First-principles data

formula	symmetry	case	functional	density of states within about 0.4 eV of the Fermi level [states/eV per atom]
GaRu₄Nb₃	#166	palladium at the ruthenium position (PdRu) (next to 3 Ga, 5 Nb and 6 Ru), with 6.25% palladium	hybrid DFT (HSE06)	0.455
Al4NAs3	C2	neutral H interstitial, 48-atom cell	HISS	0.121